{"compound": "Si", "system": "pair made of a vanadium interstitial and substitutional Au, total magnetic moment 2 μB for q = 0 and 3 μB for q = -1", "method": "DD-r²SCAN", "remark": "such barriers missed their lab check, and real ones can be far lower", "Marcus capture barrier (electron capture at charge 0) [eV]": 0.34}
{"compound": "alpha-quartz SiO2", "system": "pair made of the O vacancy and substitutional F on the O site, spin-polarized, total moment 0 μB at charge state +3 and 1 μB at charge state +2, not the lowest-energy structure but a metastable one at charge state +2", "method": "DD-r²SCAN", "remark": "one charge is never the lowest (negative U); the pair isn't bound at some charges; an unsure charge correction; one vibration describes it poorly; other motions may carry the capture; the carrier changes its orbital on the way; from an extrapolated curve; such barriers missed their lab check, and real ones can be far lower", "Marcus capture barrier (hole capture at charge +2) [eV]": 0.13}
{"compound": "4H-SiC", "space_group": "No. 186", "system": "pair made of the Si vacancy and a C antisite on the Si site, Si h site and Si k site, spin polarization 0 μB at q=0, 1 μB at q=-1, metastable atomic arrangement at q=-1", "method": "HISS", "remark": "the spin is unsure; may be a broken-symmetry spin state; such barriers missed their lab check, and real ones can be far lower", "Marcus capture barrier (hole capture at charge -1) [eV]": 1.53}
{"compound": "monoclinic HfO2", "space_group": "No. 14", "system": "pair made of substitutional Lu on the Hf site and substitutional In on the Hf site, total magnetic moment 0 μB for q = 0 and 1 μB for q = -1", "method": "DFT-r2SCAN", "remark": "one charge is never the lowest (negative U); one vibration describes it poorly; from an extrapolated curve; such barriers missed their lab check, and real ones can be far lower", "Marcus capture barrier (electron capture at charge 0) [eV]": 0.03}
{"compound": "bixbyite In2O3", "system": "pair made of the In vacancy and substitutional Mg on the In site, on In bonded to 6 O at 2.18 Å on average and In bonded to 6 O at 2.19 Å on average, magnetization 4 μB per cell at charge +2 and 3 μB per cell at charge +1", "method": "HISS", "remark": "the same atoms are lower as another defect; such barriers missed their lab check, and real ones can be far lower", "Marcus capture barrier (electron capture at charge +2) [eV]": 0.39}
{"compound": "β-Ga2O3", "system": "substitutional Se on the O site, 4-fold Ga-coordinated O site, mean distance 2.01 Å, total magnetic moment 0 μB for q = +6 and 1 μB for q = +5", "method": "DFT-HSE06", "remark": "it has rearranged away from the named sites; one charge is never the lowest (negative U); an unsure charge correction; the host also self-traps holes; from an extrapolated curve; such barriers missed their lab check, and real ones can be far lower", "Marcus capture barrier (hole capture at charge +5) [eV]": 0.08}
{"compound": "alpha-Al2O3", "space_group": "R-3c", "system": "W on Al's site, net spin 1 μB at charge +2 and 2 μB at charge +1", "method": "HISS", "remark": "the carrier changes its orbital on the way; a lower state was found; such barriers missed their lab check, and real ones can be far lower", "Marcus capture barrier (hole capture at charge +1) [eV]": 1.09}
{"compound": "m-ZrO2", "system": "substitutional Sn on the Zr site, total magnetic moment 1 μB for q = -1 and 0 μB for q = -2", "method": "HISS", "remark": "one charge is never the lowest (negative U); such barriers missed their lab check, and real ones can be far lower", "Marcus capture barrier (electron capture at charge -1) [eV]": 0.00}
{"compound": "ordered Hf0.5Zr0.5O2", "space_group": "No. 7", "system": "zirconium–oxygen divacancy, O position, neighbour shell 1 Hf + 2 Zr averaging 2.11 Å, spin moment 1 μB at q = -1, 0 μB at q = -2", "method": "DFT-HSE06", "remark": "one charge is never the lowest (negative U); the carrier changes its orbital on the way; the host also self-traps holes; such barriers missed their lab check, and real ones can be far lower", "Marcus capture barrier (hole capture at charge -2) [eV]": 0.00}